Computed values

Calculations on a (001) film of RbNaMgO2 (about 9 Å thick (on the ordered crystal's own axes), with Cs for the outermost Rb) with HSEsol+SOC yield an ionization potential of 3.9 eV. Calculations on a (11-20) film of PdAuSnSb (about 8 Å thick) with optPBE-vdW yield a mean density of states in a window of roughly ±0.2 eV centred on EF of 0.449 states/eV per atom. With r2SCAN+SOC, we obtain for Sc8AsP3Sb4 [I4/mmm, No. 139] a volume per atom of 22 Å³ per atom. Calculations on BaLaTi2O6 [P4/mmm, No. 123] with DFT-PBEsol yield a mean density of states in a window of roughly ±0.4 eV centred on EF of 0.264 states/eV per atom. Calculations on IrRhP4 [Pc] with DFT-HSE06 yield a formation energy of -0.9 eV/atom. Calculations on a film, in (10-10) orientation, of AuCu5 (approximately 12 Å in thickness, {11-20}-oriented in the parent hexagonal frame, silver in place of the outermost copper) with SOGGA yield a workfunction of 4.2 eV. Calculations on the (001) Zr6Ru5Pd surface [Immm, No. 71] (film thickness 20.7 Å) with DFT-r2SCAN yield a specific surface energy of 2.1 J m⁻². With SCAN+rVV10, we obtain for the (101) surface of MnFe2Ni3 [P4/mmm] (7.2 Å film) a magnetic moment of 2.0 μB per atom. Calculations on the (010) MgHg2SSe2 surface [Cmc2_1, No. 36] (film thickness 10.9 Å) with DFT-HSE06 yield an ionization potential of 6.2 eV. Calculations on Ba2CaNbO6 [C2/m, No. 12] with DFT-r2SCAN yield a formation energy of -3.0 eV/atom. Calculations on the (11-20) surface of IrO3 [R-3c] (12.0 Å film) with DFT-PBEsol yield a mean density of states in a window of roughly ±0.2 eV centred on EF of 0.516 states/eV per atom. Calculations on Sn substituting for Ga (4-fold site) in La2Au4AgGa3 [C222] (1 in 9) with DFT-HSE06 (remark: doubtful: it includes the strain energy of another functional's geometry) yield an energy of substitution of -0.3 eV. With DFT-HSE06, we obtain for neutral interstitial aluminum in In3AlP2Sb2 [Fmm2, No. 42] (32 atoms per supercell) a calculated maximum bandgap in the neighbourhood of the Fermi energy of 0.291 eV and a calculated energy separation between the highest filled and lowest empty states of 0.000 eV. Calculations on Sr8BiSb2AsBr4 [Pm, No. 6] with TPSSh yield a calculated band-gap energy of 1.4 eV. Calculations on substitutional iron on the aluminum site in L10 titanium aluminide (substituted fraction x = 1/16) with DFT-HSE06 yield a mean density of states in a window of roughly ±0.4 eV centred on EF of 0.571 states/eV per atom. Calculations on the (100) Y5SnSe4 surface [I4/m, No. 87] (film thickness 9.2 Å) with HISS (remark: doubtful) yield a mean density of states in a window of roughly ±0.2 eV centred on EF of 0.317 states/eV per atom.